First-principles data

With r2SCAN+rVV10//rev-vdW-DF2, we obtain for the reaction Si(CH3)2(OC(CF3)(CHC(CF3)(O)))* → hfac* + Si(CH3)2* on Ru(0001) (hfac: hexafluoroacetylacetonate) (remark: the same calculation in rev-vdW-DF2 missed its lab check) a transition-state energy relative to the adsorbed reactant of 0.44 eV.
Calculations on *SiI₂ → *SiI + *I over Mo(111) with optB88-vdW//rev-vdW-DF2 (remark: the same calculation in rev-vdW-DF2 missed its lab check; the path may rise further; only an estimate, as no saddle converged; a reactant or product has no intact minimum; further bonds break past the saddle) yield a transition-state energy relative to the adsorbed reactant of 0.00 eV and a TS energy vs. gas-phase reactant of -4.07 eV.
With rev-vdW-DF2, we obtain for *SiHF → *SiF + *H over Rh(211) (remark: this method missed its lab check) a transition-state energy relative to the adsorbed reactant of 0.13 eV.